r2SCAN predicts that half-Heusler FeZrTe (evaluated at temperature T = 600 K) has a frequency at 50% cumulative lattice thermal conductivity of 113 cm⁻¹ and a frequency at 90% cumulative lattice thermal conductivity of 188 cm⁻¹.
r2SCAN+rVV10 gives KLaGeS4 (P21) (evaluated at temperature T = 300 K) a frequency at 50% cumulative lattice thermal conductivity of 31 cm⁻¹ and a frequency at 90% cumulative lattice thermal conductivity of 151 cm⁻¹.
r2SCAN+U predicts that calcite-type FeBO3 (evaluated at temperature T = 600 K) has a frequency at 50% cumulative lattice thermal conductivity of 129 cm⁻¹ and a frequency at 90% cumulative lattice thermal conductivity of 287 cm⁻¹.
r2SCAN+U gives CrTiAsO6 (P-31c) (evaluated at temperature T = 300 K) a frequency at 50% cumulative lattice thermal conductivity of 91 cm⁻¹ and a frequency at 90% cumulative lattice thermal conductivity of 224 cm⁻¹.